DFT results

Ta2Mo (space group I4/mmm) / r2SCAN / bulk modulus 224 GPa
Sc2Fe3Ir (space group P63/mmc) / r2SCAN / bulk modulus 128 GPa